[MS0] ZnPd2Cu (Fm-3m), on the lattice of MgPd2Cu: D(E) averaged from about 0.2 eV below to about 0.2 eV above EF = 0.174 states/eV per atom, average Fermi velocity = 9.572 10⁵ m/s
[SevenNet-0 (machine-learned potential)] Al2Co5 (No. 166): shear modulus (VRH average) = 54.51 GPa, polycrystalline Young's modulus (Hill) = 150.9 GPa, elastic stiffness coefficient c11 = 370.1 GPa, elastic stiffness coefficient c12 = 160.9 GPa, elastic stiffness coefficient c13 = 117.1 GPa, elastic stiffness coefficient c33 = 428.4 GPa
[MS2] PbPtZr (No. 216): computed min. direct gap = 1.645 eV
[HSE06 hybrid DFT] MnNiPtAl (F-43m) (remark: doubtful: the cell is unstable against strain in DFT): elastic stiffness coefficient c11 = 72.61 GPa, elastic stiffness coefficient c12 = 193.3 GPa, elastic stiffness coefficient c44 = 101.8 GPa
[WC] RbI2 (No. 139): formation energy from the elements = -1.20 eV atom⁻¹
[HSEsol+SOC] Co2VNbTi8 (No. 139), (001) biaxial strain, ε∥ = +3%, ε⊥ = 0 (remark: doubtful: the cells may be in different spin or electronic states, so their differences needn't come from the stated change): D(E) averaged from about 0.4 eV below to about 0.4 eV above EF = 1.134 states/eV per atom
[r2SCAN meta-GGA] BiCu4Ag4Sb3 (No. 215): volume = 19.9 Å³ per atom
[DFT (PBEsol)] ScLaPt2Al2 (P-3m1), at 8 GPa: min. optical phonon freq. at Γ (imag. as negative) = 83.18 cm^-1